First-principles data

At the MS2 level, Ti2AgAl in P4/mmm shows a calculated band gap of 0.00 eV.
At the MACE-MPA-0 (machine-learned potential) level, trigonal Ga$_7$AlN$_8$ in P3m1 (biaxially strained by -2% in the (0001) plane) shows an energy relative to the unstrained cell of 11.83 meV/atom and a mean in-plane stress, positive in tension of -8.490 GPa.
According to GGA-PBE, trigonal Pb$_3$HfTi$_2$O$_9$ in P-3m1 ((10-10) in-plane biaxial strain of -3%, no out-of-plane cell relaxation) (remark: doubtful) has an energy relative to the unstrained cell of 25.06 meV/atom.
According to GGA-PBEsol, Mg2Zn2S3Se in P3m1 (on the lattice of Cd2Zn2S3Se) has an elastic constant C33 of 101.2 GPa, an elastic constant C44 of 18.87 GPa, a Poisson's ratio (Hill average) of 0.304, a longitudinal speed of sound in a polycrystal of 5.045 km/s, a transverse speed of sound in a polycrystal of 2.678 km/s and an elastic Debye temperature of 314.8 K.